Simulation summary

crystal, symmetry, case, functional, remark, result
AlScYIn, #216, -, HSE06, -, density of states within about 0.2 eV of the Fermi level 0.361 states/eV per atom; mean Fermi velocity 4.577 10⁵ m/s
Os2YLaGe2Si4, #38, -, HSE06, without LO-TO splitting, top optical phonon 465 cm⁻¹
V10NiPt, P-1, -, LDA, doubtful: it includes the strain energy of another functional's geometry, energy of mixing from V5Pt and V5Ni in the C2/m structure -1.077 meV/atom
IrOCl, #156, -, LDA, doubtful: it relaxed to a cell whose proportions differ from the given one's by over 8%, volume 14 Å³ per atom
Fe2Sb2O7, #12, -, PBEsol, not the ground state, volume 14 Å³ per atom
beta-calcium nitride, -, -, PBEsol, -, lowest optical phonon at the zone centre (negative if imaginary) 147.4 cm⁻¹; mean lattice thermal conductivity at 300 K 6.908 W/(m K); lattice thermal conductivity across the c axis at 300 K 6.516 W/(m K); lattice thermal conductivity along the c axis at 300 K 7.693 W/(m K); mean lattice thermal conductivity at 300 K with a single isotope of each element 6.981 W/(m K)
Ni5SiAs, P4/mmm, -1% uniaxial strain along [001], PBEsol, -, "density of states within about 0.2 eV of the Fermi level 0.578 states/eV per atom; energy relative to the unstrained cell 0.337 meV/atom; uniaxial stress, positive in tension -0.795 GPa"
kesterite SnZnCuAgSe4, -, -, PBEsol, without LO-TO splitting, top optical phonon 216 cm⁻¹